{"formula": "C20H11N3", "sg": "P-1", "xc": "r2SCAN+rVV10", "hole mass (at 15° from the normal to the ac plane) [m_e]": 3.3, "hole mass (at 9° from a) [m_e]": 6.0, "hole mass (at 5° from the normal to the ab plane) [m_e]": 19}
{"formula": "Sb2S3", "sg": "#14", "xc": "r2SCAN+rVV10", "hole mass (at 21° from [10−1]) [m_e]": 0.54, "hole mass (along b) [m_e]": 1.4, "hole mass (at 34° from [101]) [m_e]": 2.5}
{"formula": "CsAuO", "sg": "#139", "xc": "r2SCAN+rVV10", "hole mass (along c) [m_e]": 2.1}
{"formula": "RuAsSe", "sg": "#14", "xc": "r²SCAN", "hole mass (at 11° from a) [m_e]": 0.55, "hole mass (along b) [m_e]": 1.4, "hole mass (at 11° from the normal to the ab plane) [m_e]": 3.6}
{"formula": "TlHg2AlBr4", "sg": "#1", "xc": "r2SCAN+rVV10", "hole mass (at 4° from the normal to the bc plane) [m_e]": 0.47, "hole mass (at 7° from [011]) [m_e]": 2.6, "hole mass (at 10° from [01−1]) [m_e]": 4.3}
{"formula": "K2MgNpSe4", "sg": "#10", "xc": "r2SCAN+rVV10", "hole mass (along b) [m_e]": 0.68}
{"formula": "C10H8Cu3I3N2S", "sg": "P-1", "xc": "r2SCAN+rVV10", "hole mass (along [1−10]) [m_e]": 2.5}
{"formula": "LiFe(AsO4)(CO3)", "sg": "#1", "xc": "r2SCAN+U", "hole mass (along b) [m_e]": 13, "hole mass (at 5° from a) [m_e]": 30}
{"formula": "Na3Ca3InP4", "sg": "#186", "xc": "r²SCAN", "hole mass (in the ab plane) [m_e]": 1.2, "hole mass (along c) [m_e]": 0.26}
{"formula": "AgZn2F5", "sg": "#63", "xc": "r²SCAN", "hole mass (along a) [m_e]": 1.5, "hole mass (along c) [m_e]": 18}
{"formula": "AcCu2GaS4", "sg": "#23", "xc": "r²SCAN", "hole mass (along b) [m_e]": 0.38, "hole mass (along c) [m_e]": 0.66, "hole mass (along a) [m_e]": 0.75}
{"formula": "Rb2WOCl5", "sg": "#107", "xc": "r2SCAN+U+rVV10", "hole mass (in the ab plane) [m_e]": 6.8, "hole mass (along c) [m_e]": 29}
{"formula": "Na3Pm2YSe6", "sg": "#12", "xc": "r2SCAN+rVV10", "hole mass (along a) [m_e]": 0.92, "hole mass (along b) [m_e]": 0.93, "hole mass (normal to the ab plane) [m_e]": 1.2}
{"formula": "Na2AgCeCl8", "sg": "#2", "xc": "r2SCAN+rVV10", "hole mass (along c) [m_e]": 6.7, "hole mass (at 3° from [1−10]) [m_e]": 18}
{"formula": "C13H14N6O2", "sg": "P-1", "xc": "r2SCAN+rVV10", "hole mass (at 2° from b) [m_e]": 5.7, "hole mass (at 7° from a) [m_e]": 11}
{"formula": "Li2CoO3", "sg": "#12", "xc": "r2SCAN+U", "hole mass (at 6° from a) [m_e]": 2.4, "hole mass (along b) [m_e]": 3.0, "hole mass (at 6° from the normal to the ab plane) [m_e]": 6.8}
{"formula": "C13H11N", "sg": "#4", "xc": "r2SCAN+rVV10", "hole mass (at 5° from the normal to the bc plane) [m_e]": 9.3, "hole mass (along b) [m_e]": 11, "hole mass (at 5° from c) [m_e]": 16}
{"formula": "Ca2(CN2)F2", "sg": "#164", "xc": "r²SCAN", "hole mass (in the ab plane) [m_e]": 4.5}
{"formula": "InAlF4", "sg": "P4/mmm", "xc": "r²SCAN", "hole mass (in the ab plane) [m_e]": 1.9, "hole mass (along c) [m_e]": 19}
{"formula": "C7H2AgI3O2", "sg": "P21/c", "xc": "r2SCAN+rVV10", "hole mass (along b) [m_e]": 1.7, "hole mass (at 3° from the normal to the ab plane) [m_e]": 27}
{"formula": "jarosite-type KFe3(SeO4)2(OH)6", "xc": "r2SCAN+U", "hole mass (in the ab plane) [m_e]": 0.98, "hole mass (along c) [m_e]": 38}
{"formula": "Na2ZnTiO4", "sg": "#82", "xc": "r²SCAN", "hole mass (in the ab plane) [m_e]": 2.7, "hole mass (along c) [m_e]": 15}
{"formula": "NaBiH2F8", "sg": "#2", "xc": "r2SCAN+rVV10", "hole mass (at 10° from [1−10]) [m_e]": 5.0, "hole mass (at 9° from [110]) [m_e]": 13}
{"formula": "KBaTaO4", "sg": "I4mm", "xc": "r²SCAN", "hole mass (in the ab plane) [m_e]": 1.8, "hole mass (along c) [m_e]": 7.3}
{"formula": "CsTlCO3", "sg": "#12", "xc": "r²SCAN", "hole mass (at 13° from the normal to the ab plane) [m_e]": 4.5, "hole mass (along b) [m_e]": 4.8, "hole mass (at 13° from a) [m_e]": 21}
{"formula": "RaCu3O4", "sg": "#65", "xc": "r²SCAN", "hole mass (along b) [m_e]": 0.49, "hole mass (along a) [m_e]": 0.70}
{"formula": "CrSnSbO6", "sg": "#163", "xc": "r2SCAN+U", "hole mass (in the ab plane) [m_e]": 4.1, "hole mass (along c) [m_e]": 3.9}
{"formula": "K2GeSe3", "sg": "C2/m", "xc": "r2SCAN+rVV10", "hole mass (along b) [m_e]": 0.64, "hole mass (at 5° from the normal to the ab plane) [m_e]": 2.9, "hole mass (at 5° from a) [m_e]": 5.1}
{"formula": "LiAg2LaCl6", "sg": "#146", "xc": "r2SCAN+rVV10", "hole mass (in the ab plane) [m_e]": 3.0, "hole mass (along c) [m_e]": 1.8}
{"formula": "Ba5Ga2Se8", "sg": "#64", "xc": "r2SCAN+rVV10", "hole mass (along c) [m_e]": 0.56, "hole mass (along b) [m_e]": 4.4, "hole mass (along a) [m_e]": 13}
{"formula": "BaV2O6", "sg": "#21", "xc": "r²SCAN", "hole mass (along a) [m_e]": 2.1, "hole mass (along c) [m_e]": 2.7, "hole mass (along b) [m_e]": 32}
{"formula": "K4Au3I", "sg": "R-3m", "xc": "r²SCAN", "hole mass (in the ab plane) [m_e]": 0.35, "hole mass (along c) [m_e]": 0.44}